Computed values

CrYB₃C (#55) / GGA-PBE / net spin moment 0.00 μB per atom
lithium manganese(III) oxide (#13) / GGA-PBE / net spin moment 0.00 μB per atom
chromium tantalate (#65), -1% (001) biaxial strain / PBEsol+U / net spin moment 0.50 μB per atom
calcium vanadium oxide (Ca₄VO₆) (#167) / r²SCAN / net spin moment 0.00 μB per atom
intermetallic FePtPdNi (#65) / AM05 / net spin moment 1.07 μB per atom
niobium vanadium oxide (NbV₃O₈) (#21) / GGA-PBEsol / net spin moment 0.33 μB per atom
cesium molybdenum fluoride (CsMoF₃) (#221) / r²SCAN / net spin moment 0.80 μB per atom
MnPd2Sb (P4/mmm), P4/mmm order with 67% unlike pairs / GGA-PBE / net spin moment 1.03 μB per atom [experimental value: MnPd2Sb (L2_1 Heusler, Fm-3m): saturation moment per atom 1.1 μB]
intermetallic ReCuPt₄Ga₂ (#166) / WC (remark: doubtful) / net spin moment 0.12 μB per atom
FeSe (P63/mmc), at 3 GPa / GGA-PBEsol / net spin moment 0.77 μB per atom
CaPbCrNbO6 (F-43m), on the lattice of SrPbCrNbO6 / GGA-PBEsol / net spin moment 0.30 μB per atom
ZrMn₂GeO₆ (#146) / GGA-PBEsol / net spin moment 0.00 μB per atom
VIr2NbO8 (Pm) / PBE+U / net spin moment 0.13 μB per atom
intermetallic AuCo₃In₄ (#156) / vdW-DF-C09 / net spin moment 0.49 μB per atom
intermetallic CoAu₂Cu (#12), -1% (100) biaxial strain / GGA-PBEsol / net spin moment 0.42 μB per atom
hafnium titanium tungsten oxide (HfTi₂WO₈) (#44) / r²SCAN / net spin moment 0.17 μB per atom
Pd5Co3Ni2 (Cmmm) / GGA-PBEsol / net spin moment 0.90 μB per atom
zinc cobalt telluride (ZnCoTe₂) (#47) / GGA-PBEsol / net spin moment 0.00 μB per atom
cobalt silicide (Co₇Si₄) (#187) / WC / net spin moment 0.18 μB per atom
titanium vanadium oxide (TiVO₄) (#65), +1% (001) biaxial strain / GGA-PBE / net spin moment 0.17 μB per atom
Fe₂BiSbO₆ (#8), +1% (100) biaxial strain / GGA-PBE / net spin moment 1.00 μB per atom
intermetallic Mn₆FePd (#200) / GGA-PBE (remark: not the ground state) / net spin moment 0.61 μB per atom
manganese nickel phosphide (MnNiP) (#189), +3% (0001) biaxial strain / TPSS / net spin moment 0.79 μB per atom
copper zinc oxide (Cu₃Zn₂O₅) (#166) / GGA-PBEsol / net spin moment 0.04 μB per atom